First-principles data

Calculations on potassium platinum selenide (K2PtSe2) (space group No. 71) ([100]–[010] shear strain: +0.75%) with DD-PBE0 yield a theoretical lowest direct bandgap of 2.826 eV.

With r2SCAN+SOC, we obtain for Mg2ZnSe2Te (space group I-4m2) (on the lattice of Cd2ZnSe2Te) a theoretical lowest direct bandgap of 1.835 eV.

With PBEsol, we obtain for cadmium indium oxide (Cd2In2O5) (space group No. 160) (remark: doubtful: the gap is so narrow that the bands may be crossed or inverted) a theoretical lowest direct bandgap of 0.128 eV.

With PBEsol, we obtain for BaHgF4 (space group P4/mmm) a theoretical lowest direct bandgap of 2.326 eV.